* ZrCo6Pb4Si2 (space group P-6m2, No. 187): PBEsol average DOS within approximately ±0.4 eV of the Fermi level 0.962 states/eV per atom
* Mg2Cd2S3Se (space group C2, No. 5): MN12-SX computed band gap 2.7 eV
* Eu2CuAu3Si4 (space group C222, No. 21): PET-OMat-S (machine-learned potential) bulk modulus K 96 GPa
* Cd4SnSe2Te3 (space group R-3m): optPBE-vdW formation enthalpy -0.4 eV atom⁻¹
* LaLuCu2O6 (space group R32, No. 155), under an applied pressure of 12 GPa: r²SCAN-L computed band gap 0.0 eV
* V2MoSe4Te2 (space group P3m1, No. 156), at the lattice parameters of Ta2MoSe4Te2: r²SCAN+rVV10 magnetization M 0.2 μ_B/atom
* C24H18NPS (space group P-1, No. 2), under an applied pressure of 2 GPa: MS-PBEl hole effective mass (harmonic mean over directions) 3.925 m_0
* Ag5Au2 (space group I4/mmm): LDA (remark: doubtful: the k-mesh, or the interpolation on it, may be too coarse) average DOS within approximately ±0.2 eV of the Fermi level 0.238 states/eV per atom
* FeSbO4 (space group I41md, No. 109), in the ferromagnetic phase: HSEsol computed band gap 1.9 eV
* AgCd2AlS4 (space group Ama2): PBEsol hole effective mass (harmonic mean over directions) 0.388 m_0, energy relative to the ordered I-42m structure 57.11 meV atom⁻¹
* Ag2CuAu9 (space group C2/m, No. 12): MACE-MPA-0 (machine-learned potential) formation enthalpy 0.0 eV atom⁻¹
* CsCuO (space group I4/mmm, No. 139): r²SCAN C33 51.59 GPa, C44 5.04 GPa, Poisson's ratio (Voigt–Reuss–Hill average) 0.344, polycrystalline longitudinal sound velocity 2.895 km s⁻¹, shear sound speed (polycrystalline) 1.413 km s⁻¹, Debye temperature from elastic constants 162.8 K